HfSnS3Te in P3m1
functional: r2SCAN+rVV10
lowest optical phonon frequency at Γ (imaginary shown as negative): 17.96 cm⁻¹

La2LuO6Y in P21/c
functional: WC
remark: doubtful: it includes the strain energy of another functional's geometry
heat of formation: -3.72 eV/atom

MgSn3 in Pm-3m
functional: PBEsol
volume: 24.9 Å³ per atom

O3W in P-421m, -0.75% biaxial strain in the (100) plane
functional: r2SCAN
remark: doubtful: the cells may differ in a second way, such as a distortion that only some of them made, so their differences needn't come from the stated change
E_strain: -1.349 meV atom⁻¹

Cd2HgCu2S5 in R3m
functional: MACE-MPA-0 (machine-learned potential)
C44: 12.70 GPa
ν_VRH: 0.360
vL (polycrystal): 3.873 km/s
polycrystalline transverse sound velocity: 1.814 km/s
θD^el: 214.7 K

In4PSb3 in P-4m2
functional: PBEsol
incompressibility: 47 GPa

HgNaO4Sb in I-4
functional: GAM
remark: doubtful: it includes the strain energy of another functional's geometry
heat of formation: -0.97 eV/atom

MgO, +2% uniaxial strain along [001]
functional: GW (G0W0@HSE06)
theoretical minimum direct energy gap: 8.006 eV
measured: unstrained MgO (Fm-3m): band gap = 7.7 eV (approximate)

Fr2H4Mg in I4/mmm
functional: r2SCAN
heat of formation: -0.28 eV/atom

BiCdSbTe in R3m
functional: r2SCAN
remark: doubtful
electron band mass: 0.22 m_0

AuClCs3I2Rb in Pm
functional: r2SCAN
volume: 50.0 Å³ per atom

Na3O6ScY2 in C2/m
functional: WC
theoretical minimum direct energy gap: 4.428 eV

Cu2S4TiZn in I-42m
functional: HSE06
remark: without LO-TO splitting
highest optical phonon frequency at Γ: 413 cm⁻¹

Ca6ZrSe8 in Fm-3m, +2.4% biaxial strain in the (111) plane
functional: r2SCAN
volume: 28.1 Å³ per atom

AlCaMgZn in F-43m, at 1.5 GPa
functional: PET-MAD-S 1.6 (machine-learned potential)
remark: without LO-TO splitting
highest optical phonon frequency at Γ: 262 cm⁻¹

Si2Te3 in R-3m, on the lattice of Ge2Te3
functional: r2SCAN
DOS within ~0.2 eV of EF: 0.431 states/eV per atom

Bi4CaK2Rb2Sr3 in Fmm2, on the lattice of Rb2K2Sr3CaSb4
functional: PBEsol
remark: doubtful
static relative permittivity: 14.0

Ta2ZrV2N5 in P3m1
functional: PBEsol
volume: 10.0 Å³ per atom

Te2Ti in P63mc, +4.5% biaxial strain in the (0001) plane
functional: r2SCAN+D3(BJ)
remark: without LO-TO splitting
highest optical phonon frequency at Γ: 253 cm⁻¹

GePbTe4 in I422, +1% biaxial strain in the (001) plane, other dimensions held
functional: r2SCAN
remark: without LO-TO splitting
highest optical phonon frequency at Γ: 174 cm⁻¹

PbSiSnSr2 in Pm, +2.4% biaxial strain in the (010) plane, other dimensions held
functional: HSE06
theoretical band-gap energy: 0.00 eV

Mo6Ta in R-3m, +1% biaxial strain in the (0001) plane
functional: PBEsol
theoretical band-gap energy: 0.00 eV

Pb3Se4Sn2Te in R3m
functional: HSE06
hole eff. mass (directional harmonic avg.): 0.114 m_0

MgNaO4Sb in I-4, at 20 GPa
functional: r2SCAN
remark: without LO-TO splitting
highest optical phonon frequency at Γ: 773 cm⁻¹

AlCu2Ni2 in I4/mmm
functional: EAM (force field)
volume: 12.7 Å³ per atom

InTe in C2/m
functional: HSE06+D3(BJ)
lowest optical phonon frequency at Γ (imaginary shown as negative): 30.76 cm⁻¹

GaIn4P2Sb3 in R3m, +2% biaxial strain in the (0001) plane
functional: r2SCAN
out-of-plane strain normal to (0001): -1.121 %

LuSe8V2Y in I-4, +0.75% biaxial strain in the (001) plane
functional: PBEsol
volume: 24.0 Å³ per atom

Cu3NiY4 in P4/mmm
functional: LDA
DOS within ~0.2 eV of EF: 0.664 states/eV per atom

Ir2NiPt in I-4m2, -0.75% biaxial strain in the (001) plane
functional: HSE06
theoretical band-gap energy: 0.00 eV

YPdSn in P-62m
functional: PBEsol
volume: 21.1 Å³ per atom

CdPbS4Sn2 in P2/m
functional: LDA
heat of formation: -0.52 eV/atom